First-principles data

r2SCAN predicts that a neutral vacancy on the sulfur sublattice (site 4 of 6) in HgCd4MgS6 [Cm] (36-atom cell, chemical potentials of the pure elements) has a formation energy of 2.23 eV. HSE06 gives a neutral vacancy on the titanium sublattice in Mo2TiSi2C5 [R3m] (40-atom cell, chemical potentials of the pure elements) (remark: doubtful: it includes the strain energy of another functional's geometry) a formation energy of 5.50 eV. LDA predicts that a neutral Na interstitial in CsNa2P [Pmmn] (32-atom cell, from the pure elements) (remark: doubtful: it includes the strain energy of another functional's geometry) has a formation energy of 0.97 eV. PBEsol gives neutral antisite thorium on the magnesium sublattice in C15 ThMg2 (Mg-rich case, periodic cell with 24 atoms) (remark: doubtful) a formation energy of 0.47 eV. r2SCAN gives neutral antisite gallium on the arsenic sublattice (site 2 of 4) in Ga3PAs2 [Pm] (24-atom cell, chemical potentials of the pure elements) (remark: doubtful) a formation energy of 2.00 eV. PBEsol gives neutral interstitial zinc in ZnCd5S2Te4 [Pm] (24-atom cell, chemical potentials of the pure elements) a formation energy of 1.86 eV. HSE06 predicts that a neutral Mn-on-Au antisite (14-fold site) in Mn2Au3 [Fmmm] (30-atom cell, Mn-rich) (remark: doubtful: it includes the strain energy of another functional's geometry) has a formation energy of -0.24 eV. HSE06 predicts that a neutral O vacancy in Sr2CuO2ClI [I4mm] (35-atom cell, from the pure elements) (remark: doubtful: it includes the strain energy of another functional's geometry) has a formation energy of 1.88 eV.